1. monoclinic sodium hydroxide, uniaxial [100] strain of -1%: PBE d$_{max}$ from Na to its first coordination shell 2.440 angstrom, average strain perpendicular to the loading direction 0.261 %
2. ordered Na$_{0.5}$Li$_{0.5}$Si in Imm2, No. 44, pressurized to 3 GPa: PBE d$_{max}$ from Na to its first coordination shell 3.047 angstrom, relative volume variation -15.01 %
3. In$_2$AgNaS$_4$ in C2/m, No. 12, pressurized to 1 GPa: PBEsol d$_{max}$ from Na to its first coordination shell 2.836 angstrom, relative volume variation -1.579 %
4. Ga$_4$Na in I4/mmm, No. 139, ε$_{biax}$ = -3.6% in the (001) plane, all other strains zero: PBEsol (remark: doubtful) d$_{max}$ from Na to its first coordination shell 3.465 angstrom
5. sodium carbonate in C2/m, No. 12, (001)-plane biaxial strain: +2.4%: PBE d$_{max}$ from Na to its first coordination shell 2.790 angstrom, out-of-plane strain ε$_⊥$ for the (001) orientation -2.183 %
6. Zr$_2$YNaO$_6$ in Amm2, No. 38: PBE d$_{max}$ from Na to its first coordination shell 2.411 angstrom
7. orthorhombic perovskite sodium magnesium fluoride, uniaxial [100] strain of +4.5%: PBEsol d$_{max}$ from Na to its first coordination shell 2.695 angstrom, average strain perpendicular to the loading direction -1.142 %
8. Na4SeSO8 in F222, -2.4% strain applied along the [100] axis: r²SCAN d$_{max}$ from Na to its first coordination shell 2.570 angstrom, average strain perpendicular to the loading direction 0.715 %
9. sodium tetrahydroxyborate in P2$_1$/c, No. 14, pressurized to 1 GPa: PBE+D3(BJ) d$_{max}$ from Na to its first coordination shell 2.470 angstrom, relative volume variation -2.976 %
10. sodium ferrite in C2/m, No. 12, (100)-plane biaxial strain: -0.5%: PBE d$_{max}$ from Na to its first coordination shell 2.388 angstrom, out-of-plane strain ε$_⊥$ for the (100) orientation 0.345 %
11. NaYC2O6 in C2, +0.8% uniaxial strain along [100]: PBE d$_{max}$ from Na to its first coordination shell 2.625 angstrom, average strain perpendicular to the loading direction -0.189 %
12. Hf$_2$LaNaO$_6$ in Amm2, No. 38: PBE d$_{max}$ from Na to its first coordination shell 2.507 angstrom
13. Na$_6$Cl$_5$Br in Cmmm, No. 65, (010)-plane biaxial strain: -1%: PBE d$_{max}$ from Na to its first coordination shell 2.974 angstrom, out-of-plane strain ε$_⊥$ for the (010) orientation 0.499 %